Crystal; Symmetry; Theory; First-step mass loss due to Te release [%]
TlSe-type GaInTe₂; I4/mcm; r2SCAN+rVV10; 29.0